DFT results

compound  symmetry  case  theory  result
CoPd2Pt intermetallic  P2/m  -  DFT-r2SCAN  magnetic moment 0.75 μB per atom
Zn3P2  Pn-3m  at 4 GPa  DFT (LDA)  density of states within about 0.2 eV of the Fermi level 0.137 states/eV per atom
Sr2TiNbO6 (strontium titanium niobium oxide)  P4/mmm  +0.8% uniaxial strain along [001]  DFT-PBEsol  density of states within about 0.2 eV of the Fermi level 0.192 states/eV per atom; energy relative to the unstrained cell 0.801 meV/atom; uniaxial stress, positive in tension 2.518 GPa
ordered In1.5Ga0.5O3  R3  -1.2% uniaxial strain along [0001]  DFT-PBE  energy relative to the unstrained cell 1.110 meV/atom; uniaxial stress, positive in tension -2.033 GPa
brookite TiO2  -  -1.5% uniaxial strain along [010]  DFT-PBE  longest distance from O to its first shell of neighbours 2.088 Å; mean transverse strain 0.530 %
Sc2AlGaO6 (scandium aluminum gallium oxide)  Cm  -1.2% biaxial strain in the (010) plane  optB88-vdW  electron effective mass 0.56 electron masses
Fe2CoPt2Ir3 intermetallic  Pmm2  -3% biaxial strain in the (010) plane, other dimensions held  DFT-PBEsol  magnetic moment 0.81 μB per atom
Sc2AlP3 (scandium aluminum phosphide)  P-6m2  -  DFT-PBE  density 3.164 g/cm³; mean distance to the nearest neighbour 2.626 Å; lattice constant a 3.684 Å; lattice constant c 9.368 Å; mean distance from the P site to its 6 nearest neighbours 2.639 Å
In4AlGaN6 (indium aluminum gallium nitride)  Cm  -  DFT-r2SCAN  electron effective mass 0.10 electron masses
CO2  P6_222  -  DFT-PBEsol  lowest optical phonon at the zone centre (negative if imaginary) -245.3 cm⁻¹; mean electronic relative permittivity 3.330
PtS (platinum sulfide)  P4_2/mmc  +1.5% biaxial strain in the (100) plane  rev-vdW-DF2  lowest optical phonon at the zone centre (negative if imaginary) 101.2 cm⁻¹
CsGaOSe  Pmm2  -  DFT-PBEsol  longest distance from O to its first shell of neighbours 1.955 Å